Simulation summary

fluorite-type CuAl2 [Fm-3m], element: Al / r2SCAN, harmonic / 1D u_rms(Al) at 298 K (r2SCAN): 0.081 angstrom